an O vacancy with added F near the interface of amorphous Al2O3 on amorphous InGaZnO4, 1.5 Å into the amorphous InGaZnO4 from interface 1
functional: r2SCAN
remark: one site in one model; a nearby site is lower; a lower state of another sort isn't counted; a lower structure may be missing; not checked against measurements
binding energy (positive if bound) relative to interstitial F 6.3 Å into the amorphous InGaZnO4 (Fermi level at the VBM of amorphous InGaZnO4): 1.15 eV
binding energy (positive if bound) relative to interstitial F 6.3 Å into the amorphous InGaZnO4 (Fermi level at mid-gap of amorphous InGaZnO4): 1.92 eV